When Sc3Pt2Ag3 (P-62m) is calculated with r²SCAN+SOC, the density of states within about 0.2 eV of the Fermi energy is 0.653 states/eV per atom. We ran PET-MAD-S 1.6 (machine-learned potential) on a neutral interstitial H atom (H_i) in Zr2N (P-3m1) (supercell of 27 atoms, under nitrogen-rich conditions) and found that its E_form is -1.01 eV.